Formula	Space group	Method	Conduction-band density-of-states effective mass [m0]	300 K effective density of conduction-band states N_C [cm^-3]	Energy distance from the lowest conduction band to the next [eV]	m_h* [m0]	Hole DOS effective mass [m0]	N_v at room temperature [cm^-3]
ZnGaAsS	R3m	r2SCAN meta-GGA	0.13	1.2e+18	0.61	0.40	1.0	2.5e+19